DFT results

With r²SCAN + spin-orbit coupling, we obtain for valence-band holes in CsSn$_2$Br$_5$ (I4/mcm) a thermoelectric power (TEP) at 900 K with doping of 1e+18 per cubic centimetre of 789 uV/K, a thermoelectric power (TEP) at 900 K with doping of 1e+19 per cubic centimetre of 590 uV/K, a thermoelectric power (TEP) at 900 K with doping of 1e+20 per cubic centimetre of 392 uV/K and a thermoelectric power (TEP) at 900 K with doping of 1e+21 per cubic centimetre of 189 uV/K.

Calculations on Dy$_3$NiAlS$_7$ (P6$_3$) (for T = 300 K) with r2SCAN meta-GGA yield a median mean free path of heat-carrying phonons of 35 nm, a κ-weighted median phonon speed of 2.3 km s⁻¹ and a median lifetime of heat-carrying phonons of 15 ps.

Calculations on GeO$_2$N (Pm) with r²SCAN+rVV10 and r²SCAN yield a longitudinal piezoelectric e constant maximised over direction of 0.40 C/m², a maximum longitudinal piezoelectric strain constant of 14.3 pC/N, a max. piezo charge constant d (shear mode) of 22.8 pC/N, a hydrostatic piezoelectric strain coefficient (magnitude) of 2.4 pC/N, a maximum longitudinal piezoelectric voltage coefficient of 291 mV m/N and a max. coupling kt² of 9.4 %.

With r²SCAN and r²SCAN+rVV10, we obtain for CdZn2Se3 (Cc) a largest component of the Pockels tensor of 3.29 pm/V, a maximum n³r of 54.1 pm/V and a maximum n³r/ε with ε along the applied field of 5.62 pm/V.

Calculations on the Si 2p photoelectron line of Ni$_3$PdSi$_4$ (P2$_1$/m) (reference: silicon, in space group 227) with r2SCAN meta-GGA yield an electron binding energy with the Fermi level taken as zero of 99.42 eV, a core-level binding energy shift of 0.63 eV, a core-level shift in the initial-state approximation of 1.04 eV and a relaxation contribution to the binding energy shift of -0.40 eV.

With r²SCAN+U+rVV10, we obtain for CoTeO$_4$ (P2/m) (for T = 300 K) a frequency at 50% cumulative lattice thermal conductivity for 100 nm grains of 106 cm⁻¹ and a frequency at 90% cumulative lattice thermal conductivity for 100 nm grains of 303 cm⁻¹.

With r²SCAN+U, we obtain for monoclinic FeAsO$_4$ (remark: without LO-TO splitting) a highest optical phonon frequency at Γ of 956 cm⁻¹.

With r²SCAN + spin-orbit coupling, we obtain for electrons in γ-GeSe (P63mc) (remark: The undoped crystal's own electrons and holes change the coefficient by 10 μV/K or more up to 10¹⁹ per cm³ at 300 K, up to 10²⁰ at 600 K and up to 10²⁰ at 900 K, and the second set's often at heavier doping and lower temperature too. Those values hang on the gap, and on giving electrons and holes the same relaxation time. r2SCAN usually makes a gap too narrow. HSE06 gives these bands a gap of 0.21 eV) a (S²σ/τ)_max at room temperature of 17 ×10¹⁰ W/(m K² s), a (S²σ/τ)_max at T = 600 K of 52 ×10¹⁰ W/(m K² s) and a (S²σ/τ)_max at T = 900 K of 91 ×10¹⁰ W/(m K² s).